Task: estimate the RPBE at r2SCAN's lattice result for a N–vacancy defect pair (NC–VSi) in 4H-SiC (space group P63mc) (4H polytype, charge -3, Cs symmetry, atom: the defect's N, with 3 Si as neighbours).
Answer: Einstein frequency along the stiffest axis (all other atoms fixed) 760 cm^-1

Task: estimate the PBEsol at r2SCAN's lattice result for a P dopant on an O site (PO) in alpha-quartz SiO2 (space group P3221) (charge -1, C1 symmetry, atom: the defect's P, with 2 Si as neighbours).
Answer: Einstein frequency along the stiffest axis (all other atoms fixed) 476 cm^-1

Q: What does r2SCAN give for a B–In defect pair (BSi–InSi) in diamond cubic Si (space group Fd-3m) (charge 0, C3v symmetry, atom: the defect's B, with 3 Si and 1 In as neighbours) (remark: the structure may be metastable in r2SCAN; the ground state's spin is unsure; a nearby empty level may soften the modes too much)?
A: The Einstein frequency along the stiffest axis (all other atoms fixed) is 615 cm^-1, the Einstein-oscillator wavenumber ν̃_E for one atom vibrating along its second-stiffest axis in an otherwise rigid lattice is 594 cm^-1 and the single-atom vibrational frequency in the softest direction with all other atoms frozen is 364 cm^-1.

Task: estimate the r2SCAN result for C on Al's site next to N on O's site in α-Al2O3 (space group R-3c) (charge 0, C1 symmetry, atom: the defect's N, with 1 C and 3 Al as neighbours).
Answer: Einstein frequency along the stiffest axis (all other atoms fixed) 1074 cm^-1, Einstein-oscillator wavenumber ν̃_E for one atom vibrating along its second-stiffest axis in an otherwise rigid lattice 701 cm^-1 and single-atom vibrational frequency in the softest direction with all other atoms frozen 502 cm^-1

Q: What does r2SCAN give for a C–C defect pair (CN–CSi) in β-Si3N4 (charge +2, C1 but nearly Cs symmetry, atom: the defect's C with the shorter distance to its nearest N, with 2 N and 1 C as neighbours)?
A: The Einstein frequency along the stiffest axis (all other atoms fixed) is 1115 cm^-1, the Einstein-oscillator wavenumber ν̃_E for one atom vibrating along its second-stiffest axis in an otherwise rigid lattice is 1071 cm^-1 and the single-atom vibrational frequency in the softest direction with all other atoms frozen is 667 cm^-1.